DFT results

1. cubic tungsten mononitride (WN) (Pm-3m, #221), rhodium interstitial defect: DFT (r2SCAN) Bader charge of Rh 0.91 e, magnetic moment of Rh 0 μB, relaxation volume 10.3 Å³, shortest Rh-N distance 2.07 Å
2. cubic tantalum carbide (TaC) (Fm-3m, #225), rhodium interstitial defect: DFT (r2SCAN) Bader charge of Rh -0.27 e, magnetic moment of Rh 0 μB, relaxation volume 24.2 Å³, shortest Rh-C distance 2.07 Å, shortest Rh-Ta distance 2.35 Å
3. hexagonal niobium nitride (NbN) (P-6m2, #187), rhodium atom occupying a nitrogen lattice site: DFT (r2SCAN) Bader charge of Rh -0.97 e, magnetic moment of Rh 0 μB, relaxation volume 14.8 Å³, shortest Rh-Nb distance 2.39 Å, shortest Rh-N distance 2.93 Å
4. cubic hafnium carbide (HfC) (Fm-3m, #225), rhodium atom occupying a hafnium lattice site: DFT (r2SCAN) Bader charge of Rh 0.50 e, magnetic moment of Rh 0 μB, relaxation volume -4.3 Å³, shortest Rh-C distance 2.32 Å
5. rhodium interstitial in amorphous GeO2, total cell charge +3, mean over cells of the lowest-energy site: DFT (r2SCAN) (remark: a learned potential made the glass) Bader charge of Rh 1.42 e, net spin moment 1 μB
6. cubic hafnium nitride (HfN) (Fm-3m, #225), added Rh atom, kick-out configuration on an N site: DFT (r2SCAN) Bader charge of Rh -1.46 e, magnetic moment of Rh 0 μB, relaxation volume 25.9 Å³, shortest Rh-N distance 1.96 Å, shortest Rh-Hf distance 2.38 Å
7. an extra Rh atom in amorphous Ta2O5, charge +2, mean over cells: DFT (r2SCAN) (remark: a learned potential made the glass) Bader charge of Rh (at the transition state of migration) 1.02 e, net spin moment (at the transition state of migration) 1 μB, distance from Rh to its nearest atom (at the transition state of migration) 2.00 Å, strain energy of the glass (at the transition state of migration) 2.38 eV
8. cubic tantalum (Ta) (Im-3m, #229), vacancy-mediated migration of rhodium, substitutional on the Ta site, paired with V_Ta: DFT (r2SCAN) Bader charge of Rh (at the transition state) -1.21 e, magnetic moment of Rh (at the transition state) 0 μB, relaxation volume (at the transition state) -11.2 Å³, shortest Rh-Ta distance (at the transition state) 2.72 Å
9. cubic zirconium nitride (ZrN) (Fm-3m, #225), added Rh atom, kick-out configuration on an N site: DFT (r2SCAN) Bader charge of Rh -1.32 e, magnetic moment of Rh 0 μB, relaxation volume 24.6 Å³, shortest Rh-N distance 1.97 Å, shortest Rh-Zr distance 2.40 Å
10. an extra Rh atom in amorphous As2Se3, charge -1, mean over cells' lowest sites: DFT (r2SCAN) (remark: a learned potential made the glass; the guest binds to a flaw of the glass in some cells) Bader charge of Rh 0.21 e, net spin moment 0.0 μB